DFT results

AgAu2(010) surface [Immm], 8.2 Å thick | WC | workfunction 4.79 eV
ScS (scandium monosulfide), (110)-oriented film, roughly 9 Å in thickness, outermost Sc sites occupied by In | PBEsol | workfunction 3.73 eV
AlSb (aluminum antimonide) [Cmcm], (100) slab, 8.2 Å thick | PBE+D4+SOC | workfunction 4.50 eV [observed: AlSb (zincblende, F-43m): work function = 4.86 eV]
CaPd2As2 [I4/mmm], (100) surface, 4.3 Å film | LDA | workfunction 4.18 eV
CaGa [Cmcm], (100) surface, 5.9 Å film | PW91 | workfunction 2.12 eV
BAs [P63/mmc], sheet, 5 layers | LDA (remark: doubtful) | workfunction 5.19 eV
Ni3Sn(100) surface [Pmmn], 8.6 Å thick | r2SCAN | workfunction 4.78 eV
WMo2 [Fmmm], (001) surface, 20.0 Å film | optB86b-vdW | workfunction 4.72 eV